DFT results

[rev-vdW-DF2] bilayer of α-In2Se3-type In2S3 (fourfold side down) on α-In2Se3-type In2S3 (fourfold side up) in AcBbA AbBcA stacking, compressive normal stress of 1 GPa across the layers, letters run bottom to top, capital letters denote anions (remark: not checked against measurements; a layer's own planes slip at some shifts, so it may keep its form only by symmetry): energy (enthalpy) relative to AcBbA BcCaB stacking = 148.99 meV per unit cell, interlayer spacing d (between the facing atomic planes) = 3.519 Å